orthorhombic Y8Si11 in Imm2, No. 44 was studied in r2SCAN, where its elastic tensor component C11 equals 160 GPa, its elastic tensor component C12 equals 67.5 GPa, its elastic tensor component C13 equals 54.0 GPa, its elastic tensor component C22 equals 183 GPa, its elastic tensor component C23 equals 26.6 GPa and its elastic tensor component C33 equals 180 GPa.
Within r2SCAN, ErTi2Ga4 in I4/mmm is found to have a heat of formation of -0.61 eV/atom.